DFT results

compound; system; theory; remark; Zn 2p3/2 core ionization energy (relative to the vacuum level of the surface with no adsorbate, calibrated using one experimental peak) [eV]
bare wurtzite ZnO(10-10); "surface Zn atom (bonded to H and 3 O; 0.9 Å below the adsorbate-free surface's top heavy atom) beside the adsorbed product of the step SiH3* → SiH2* + H* (earlier: SiH3(NiPr2) dissociates at its bond to NiPr2), coverage 0.75 per nm²"; r2SCAN ΔSCF on r2SCAN+rVV10 geometries; "its lab check passed, but had no case like this; its calibration, in a metal, may not carry over; the product may have lower forms"; 1026.64